First-principles data

triclinic V<sub>2</sub>OF<sub>4</sub> (P-1, triclinic), neutral F vacancy defect (3-fold site), 28-site supercell, all Δμ = 0 relative to the elemental phases by HSE06 => formation energy 5.82 eV
Y2Sc3GaN6 (C2/m), neutral O interstitial, 36-atom cell, from the pure elements by PBEsol (remark: doubtful: it relaxed to a cell whose proportions differ from the given one's by over 8%) => formation energy -0.58 eV
orthorhombic HfNbTi<sub>2</sub>O<sub>8</sub> (Pmm2, orthorhombic), neutral O vacancy defect (site 6 of 8), 24-site supercell, all Δμ = 0 relative to the elemental phases by PBEsol => formation energy 5.90 eV
orthorhombic ordered In<sub>0.375</sub>Ga<sub>0.625</sub>Sb (Pmm2, orthorhombic), neutral Sb vacancy defect (site 1 of 6), 32-site supercell, all Δμ = 0 relative to the elemental phases by AM05 (remark: doubtful: it includes the strain energy of another functional's geometry) => formation energy 2.76 eV